Crystal; Symmetry; System; Theory; Calculated bandgap [eV]
AgInAsCl; P3m1; +1% biaxial strain in the (0001) plane; PBEsol; 0.26